clean Cu₂O(111) slab, C atom (bonded to O and 2 C; one of 2 alike) of intact adsorbed acetylacetone (enol), coverage 0.81 per nm²
functional: HSE06 ΔSCF on r2SCAN+rVV10 geometries
remark: not checked against measurements; another termination may be more stable; the surface is metastable, as it has a lower form; includes a rearrangement of the slab; less sure, as electrons probably drifted into a level that the hole pulls down
ΔBE of C 1s with respect to C bonded to O and 2 C in isolated acetylacetone (C-O 1.25 Å, C-C 1.43 to 1.50 Å): -0.81 eV